DFT results

Calculations on Ca$_2$BrCl$_3$ (Pm, #6) with MS2 (remark: doubtful: it includes the strain energy of another functional's geometry) yield a formation energy of -2.49 eV per atom.
With MS2, we obtain for AlIn$_2$GaAs$_2$P$_2$ (Cmm2, #35) (remark: doubtful: it includes the strain energy of another functional's geometry) a formation energy of -0.36 eV per atom.
With PBE, we obtain for InAl3N2AsP (Pm) a formation energy of -0.46 eV per atom.
With rVV10, we obtain for GeSc2Se2Te2 (Imm2) (remark: doubtful: it includes the strain energy of another functional's geometry) a formation energy of -0.95 eV per atom.